Calculated properties

Crystal	Space group	System	experimental value	Method	Remark	Result
Au2NaClBr2	P3m1, trigonal	pressurized to 0.5 GPa	-	PBE	-	lowest optical-branch frequency at the BZ center (negative for an imaginary mode) -79.11 cm^-1
LiAgGa2	Fm-3m, cubic	same cell size and shape as LiPdGa2	-	PBEsol	-	lowest optical-branch frequency at the BZ center (negative for an imaginary mode) 156.3 cm^-1
BaCd2P2	P-3m1, trigonal	-	-	r2SCAN	-	lowest optical-branch frequency at the BZ center (negative for an imaginary mode) 68.99 cm^-1
Ag9In2Bi	P2/m	-	-	MACE-MPA-0 (machine-learned potential)	doubtful	lowest optical-branch frequency at the BZ center (negative for an imaginary mode) 34.61 cm^-1
Ca2PbZrO6	Fm-3m, cubic	-	-	PBEsol	-	lowest optical-branch frequency at the BZ center (negative for an imaginary mode) -239.3 cm^-1
BaAg2O2	I41/amd, tetragonal	same cell size and shape as SrAg2O2	-	MACE-MPA-0 (machine-learned potential)	-	lowest optical-branch frequency at the BZ center (negative for an imaginary mode) -25.51 cm^-1
rh-diindium trioxide	-	+4.5% [1-100]/[0001] shear strain	unstrained In2O3 (Ia-3): electronic permittivity = 4.08 (single crystal); unstrained In2O3 (cubic, Tl2O3 type, Ia-3): refractive index = 2.08 (at 589.3 nm)	r²SCAN+D3(BJ)	-	lowest optical-branch frequency at the BZ center (negative for an imaginary mode) 126.8 cm^-1; mean electronic dielectric constant ε∞ 4.450; directionally averaged long-wavelength refractive index 2.110
TiSiC2	P63mc	-	-	PET-OMat-S (machine-learned potential)	-	lowest optical-branch frequency at the BZ center (negative for an imaginary mode) 101.4 cm^-1
Ga4P3As	Amm2, orthorhombic	-	-	r2SCAN	-	lowest optical-branch frequency at the BZ center (negative for an imaginary mode) 72.79 cm^-1; mean electronic dielectric constant ε∞ 9.817; directionally averaged long-wavelength refractive index 3.133
SbGaAs2	Pm, monoclinic	-	-	PET-OMAD-S (machine-learned potential)	-	lowest optical-branch frequency at the BZ center (negative for an imaginary mode) 21.61 cm^-1
HfVN2	R-3m	-	-	PET-OMAD-S (machine-learned potential)	-	lowest optical-branch frequency at the BZ center (negative for an imaginary mode) 103.0 cm^-1
Fe3CoPt8	P2/m	-	-	EAM (force field)	not the ground state	lowest optical-branch frequency at the BZ center (negative for an imaginary mode) 56.14 cm^-1
YSc2N3	I4/mmm, tetragonal	biaxial ε∥ = +2.4%, (001) plane	-	r2SCAN	-	lowest optical-branch frequency at the BZ center (negative for an imaginary mode) 70.54 cm^-1
WTeO6	P4mm, tetragonal	-	-	PBEsol	-	lowest optical-branch frequency at the BZ center (negative for an imaginary mode) -110.8 cm^-1
GaAlAsSb	R3m, rhombohedral	-	-	PET-MAD-S 1.6 (machine-learned potential)	-	lowest optical-branch frequency at the BZ center (negative for an imaginary mode) 59.57 cm^-1
SiCl3	C2/m, monoclinic	-	-	LDA	-	lowest optical-branch frequency at the BZ center (negative for an imaginary mode) 32.96 cm^-1